Calculated properties

AcCu3 [Immm] was studied in r2SCAN+rVV10, where its magnetic moment equals 0.00 μB per atom.